First-principles data

## monoclinic (P21/c) ZrO2 with Si on 6.25% of the cation sites, with the dopants filling adjacent cation planes in turn, normal to the polar phase's c axis, stress-free, Zr30Si2O64 cell
r2SCAN+rVV10 results
remark: the monoclinic phase is strongly distorted
mean qB(Si): 3.30 e
mean qB(Zr): 2.68 e
mean qB(O): -1.36 e